DFT results

## a free-standing (001) film of 6 cation layers cut from polar orthorhombic (Pca21) Hf0.5Zr0.5O2, polar axis c, Hf and Zr in alternate planes, 1×2 cell, with 2 × (OH⁻ added on the positive face and H⁺ added on the negative face), doped with 2 Sm for Hf and 1 O vacancy per 53 Å² cell, dopants in the outermost cation layer at the polarization's positive face
LDA on r2SCAN+rVV10 geometries results
remark: the same calculation in r2SCAN+rVV10 missed its lab check; includes a lasting rearrangement of the host; the doped film is only metastable with the dopants in the middle; includes a rearrangement of a face with the dopants in the middle
E_seg, energy with the dopants at the segregated site minus that with them at the film center: -0.368 eV per Sm